First-principles data

Task: estimate the DFT-PBEsol result for TiWSi in #59.
Answer: electrical resistivity at 300 K 58.0 uOhm cm

Task: estimate the HSEsol+SOC result for Bi₂Sn₃Se₆ in #162.
Answer: calculated bandgap energy 0.00 eV

Task: estimate the PET-OMat-S (machine-learned potential) result for Ni₄SrBa in #71 (remark: without LO-TO splitting).
Answer: maximum zone-center phonon frequency (no LO-TO splitting) 253 1/cm

Q: What does hybrid DFT (HSE06) give for HgSiF6 in R-3?
A: The calculated bandgap energy is 5.31 eV.

Task: estimate the hybrid DFT (HSE06) result for LiZnAs in R-3m.
Answer: CBM effective mass 0.12 m_e

Q: What does r²SCAN+D3(BJ)-ATM give for In₃Hg₃As₂PSe₃ in #8 (under biaxial strain of +4.5% in the (010) plane, other dimensions fixed)?
A: The calculated bandgap energy is 0.00 eV.

Task: estimate the DFT-PBEsol result for InSbO₄ in #12.
Answer: lowest q = 0 optical phonon frequency ν_opt (minus sign if imaginary) 75.26 1/cm

Task: estimate the r²SCAN0+SOC result for BeZnGe2As4 in I-42m.
Answer: volume per atom 20.8 Å³/atom

Q: What does DFT (r2SCAN) give for Al₂CuPt in #139?
A: The volume per atom is 13.7 Å³/atom.

Q: What does PET-MAD-S 1.6 (machine-learned potential) give for V₂HfCaO₈ in #119 (remark: without LO-TO splitting)?
A: The maximum zone-center phonon frequency (no LO-TO splitting) is 920 1/cm.

Q: What does DFT-PBEsol give for PbSnSTe in P2/m?
A: The Hill shear modulus is 29.21 GPa, the aggregate Young's modulus Y (VRH) is 73.93 GPa, the maximum phonon frequency at Γ (simulation cell) is 183.9 1/cm, the ν_VRH is 0.266, the isotropic aggregate V_P is 3.580 km/s and the transverse elastic wave velocity in the polycrystal is 2.023 km/s.

Q: What does DFT (r2SCAN) give for Ni₂Co₂Cu in #12?
A: The volume per atom is 10.7 Å³/atom.

Q: What does MACE-MPA-0 (machine-learned potential) give for AgRb₃Br₂ in #139?
A: The volume per atom is 44.2 Å³/atom.

Task: estimate the LAK result for PdAuMg in I4mm.
Answer: calculated bandgap energy 0.00 eV

Q: What does DFT-PBEsol give for La2AgIn3 in Cm?
A: The N(E) within ~0.2 eV of E_F is 0.732 states/eV per atom, the Hill shear modulus is 34.36 GPa, the aggregate Young's modulus Y (VRH) is 87.19 GPa, the direction-averaged Drude plasma frequency is 2.549 eV, the ρ_0λ averaged over transport directions is 26.20 10⁻¹⁶ Ω m² and the ν_VRH is 0.269.

Q: What does DFT (r2SCAN) give for AlAuMg₄ in #97?
A: The N(E) within ~0.2 eV of E_F is 0.356 states/eV per atom, the direction-averaged Drude plasma frequency is 6.272 eV, the ab-plane unscreened plasma frequency is 6.264 eV, the c-axis Drude plasma frequency is 6.287 eV, the ρ_0λ averaged over transport directions is 12.08 10⁻¹⁶ Ω m² and the product of resistivity and electron mean free path in the ab plane is 11.79 10⁻¹⁶ Ω m².